{"compound": "Sn_Mo–V_S complex in free-standing monolayer 2H-MoS₂", "method": "r²SCAN+rVV10", "remark": "a lower bound, as the guest's own compounds aren't counted; not checked against measurements", "zero-charge defect formation energy, molybdenum-rich growth conditions, α phase of tin as reference [eV]": 5.67, "zero-charge defect formation energy, sulfur-rich growth conditions, α phase of tin as reference [eV]": 4.29}
{"compound": "free-standing single layer of 1T-ZrS₂ with one adsorbed gold atom", "method": "r²SCAN+rVV10", "remark": "depends on the cell's size; not checked against measurements", "uncharged-defect formation energy (μ_Au from bulk fcc Au) [eV]": 2.08}
{"compound": "H-adatom-decorated Mo_W in isolated 1L 2H-WS₂", "method": "HSE06", "remark": "a lower bound, as the guest's own compounds aren't counted; not checked against measurements", "ΔEf(q = 0) at the W-rich limit, with μ_Mo set by Mo(bcc) and μ_H by H₂(g) [eV]": 1.48, "ΔEf(q = 0) at the S-rich limit, with μ_Mo set by Mo(bcc) and μ_H by H₂(g) [eV]": -1.26}
{"compound": "substitutional defect Al_Ga in an unsupported GaTe sheet one monolayer thick", "method": "r²SCAN+rVV10", "remark": "a lower bound, as the guest's own compounds aren't counted; not checked against measurements", "E_f (q = 0, Ga-rich, μ_Al = μ(fcc Al)) [eV]": -0.11, "E_f (q = 0, Te-rich, μ_Al = μ(fcc Al)) [eV]": -0.83}
{"compound": "freestanding monolayer 2H-MoSe₂ with N₂ at the Se site", "method": "HSE06", "remark": "the same atoms are lower as another defect; a lower bound, as the guest's own compounds aren't counted; not checked against measurements", "neutral dopant formation energy in Mo-rich conditions with N₂(g) as the N reference [eV]": 2.36, "neutral dopant formation energy in Se-rich conditions with N₂(g) as the N reference [eV]": 3.51}
{"compound": "substitutional defect Zn_Ga in an unsupported GaSe sheet one monolayer thick", "method": "HSE06", "remark": "a lower bound, as the guest's own compounds aren't counted; not checked against measurements", "Ga-rich formation energy for charge state q = 0, with zinc supplied from its hcp metal [eV]": 0.96, "Se-rich formation energy for charge state q = 0, with zinc supplied from its hcp metal [eV]": -0.46}
{"compound": "H-adatom-decorated Nb_Mo in isolated 1L 2H-MoTe₂", "method": "rev-vdW-DF2", "remark": "the same atoms are lower as another defect; a lower bound, as the guest's own compounds aren't counted; not checked against measurements", "ΔEf(q = 0) at the Mo-rich limit, with μ_Nb set by Nb(bcc) and μ_H by H₂(g) [eV]": 0.03, "ΔEf(q = 0) at the Te-rich limit, with μ_Nb set by Nb(bcc) and μ_H by H₂(g) [eV]": -0.50}
{"compound": "Cl on Se's site beside a vacancy of Se in the same plane in free-standing monolayer 2H-WSe2", "method": "r²SCAN+rVV10", "remark": "not checked against measurements", "ΔHf(q = 0) vs Cl₂ gas and solid Se [eV]": 3.45}
{"compound": "vacancy of B in free-standing monolayer h-BN", "method": "rev-vdW-DF2", "remark": "not checked against measurements", "E_f^0 referenced to α-boron [eV]": 10.03, "zero-charge formation energy in B-rich growth conditions [eV]": 10.03, "zero-charge formation energy in N-rich growth conditions [eV]": 7.48}
{"compound": "substitutional Cl on the Se site in freestanding 1T-PtSe₂ monolayer", "method": "HSE06", "remark": "a hybrid suits the metal reservoir poorly; not checked against measurements", "ΔHf(q = 0) vs Cl₂ gas and solid Se [eV]": 0.60}
{"compound": "an adatom of O on free-standing monolayer arsenene (buckled honeycomb)", "method": "rev-vdW-DF2", "remark": "depends on the cell's size; not checked against measurements", "neutral defect formation energy referenced to O₂ gas [eV]": -1.30}
{"compound": "free-standing ML InSe containing one (SH)_Se center", "method": "HSE06", "remark": "depends on the cell's size; not checked against measurements", "formation energy when neutral (from α-S, H2 gas and solid Se) [eV]": 1.50}
{"compound": "Mn on Hf's site in free-standing monolayer 1T-HfS2", "method": "HSE06", "remark": "a hybrid suits the metal reservoir poorly; a lower bound, as the guest's own compounds aren't counted; not checked against measurements", "zero-charge defect formation energy, hafnium-rich growth conditions, α phase of manganese as reference [eV]": 3.81, "zero-charge defect formation energy, sulfur-rich growth conditions, α phase of manganese as reference [eV]": -1.50}
{"compound": "substitutional defect Re_Ti in an unsupported TiS₃ sheet one monolayer thick", "method": "rev-vdW-DF2", "remark": "depends on the cell's size; a lower bound, as the guest's own compounds aren't counted; not checked against measurements", "Ti-rich formation energy for charge state q = 0, with rhenium supplied from its hcp metal [eV]": 3.55, "S-rich formation energy for charge state q = 0, with rhenium supplied from its hcp metal [eV]": -0.61}
{"compound": "F on S's site in free-standing monolayer 1T-SnS2", "method": "rev-vdW-DF2", "remark": "depends on the cell's size; a carrier spreads over the cell; not checked against measurements", "formation energy for q = 0, chemical potentials from F₂ gas and α-S [eV]": -2.20}
{"compound": "C on Sb's site in free-standing monolayer antimonene (buckled honeycomb)", "method": "HSE06", "remark": "not checked against measurements", "formation energy when neutral (from graphite and solid Sb) [eV]": 3.66, "formation energy when neutral (with Sb from the monolayer itself and the rest from the elements) [eV]": 3.71}
{"compound": "free-standing single layer of 1T-HfSe₂ with one adsorbed oxygen atom", "method": "HSE06", "remark": "the same atoms are lower as another defect; not checked against measurements", "neutral defect formation energy referenced to O₂ gas [eV]": -0.63}
{"compound": "isolated Ga adatom on an unsupported GaS monolayer", "method": "r²SCAN+rVV10", "remark": "not checked against measurements", "E_form of the neutral state, Ga-rich limit (μ_Ga = bulk Ga) [eV]": 2.24, "zero-charge formation energy in Ga-rich growth conditions [eV]": 2.24, "zero-charge formation energy in S-rich growth conditions [eV]": 3.71}